Calculated properties

## *MoF2 + *H → *MoF + *HF on Mo(110)
r2SCAN+rVV10//rev-vdW-DF2 results
remark: the same calculation in rev-vdW-DF2 missed its lab check; a lower path, on which other bonds change too, may exist
transition-state energy relative to the separately adsorbed reactants: 2.45 eV

## *CH2C(O)CHC(CH2)O + *O → *CH2C(O)CHC(CH)O + *OH on Ru(0001)
optB88-vdW//rev-vdW-DF2 results
remark: the same calculation in rev-vdW-DF2 missed its lab check
transition-state energy relative to the separately adsorbed reactants: 2.03 eV